Simulation summary

Crystal & Symmetry & Case & Method & Remark & Result \\
\hline
Si & - & Si vacancy neighboring the F interstitial (V$_\text{Si}$–F$_\text{i}$), energetically preferred configuration in each charge state & DFT-HSE06 & the spin is unsure; it may have changed its form; a charge isn't stable at this strain & formation energy shift for q = -1 at E$_{F}$ = E$_{V}$ under -2% in-plane biaxial strain on (001), energetically preferred orientation -283 meV \\
BN & F-43m & C on N's site next to a vacancy of B, in its lowest form at each charge & DFT-HSE06 & it may have changed its form; not checked against measurements & formation energy shift for q = -1 at E$_{F}$ = E$_{V}$ under -2% in-plane biaxial strain on (001), energetically preferred orientation -89 meV \\
beta-SiC & - & N dopant on a C site neighboring a C-site vacancy (NC–VC), energetically preferred configuration in each charge state & DFT-HSE06 & a charge isn't stable at this strain; not checked against measurements & formation energy relative to the unstrained crystal at -2% biaxial strain in the (001) plane, most stable orientation, defect charge 0 -213 meV; formation energy relative to the unstrained crystal at +2% biaxial strain in the (001) plane, most stable orientation, defect charge 0 20 meV \\
GaAs & - & N dopant on an As site neighboring an As-site vacancy (NAs–VAs), energetically preferred configuration in each charge state & DFT-HSE06 & a charge isn't stable at this strain & formation energy shift for q = +3 at E$_{F}$ = E$_{V}$ under -2% in-plane biaxial strain on (001), energetically preferred orientation 87 meV; E$_{form}$(ε = -1%) − E$_{form}$(ε = 0), uniaxial σ ∥ [110], q = +3, E$_{F}$ = E$_{V}$, lowest-energy orientation 144 meV \\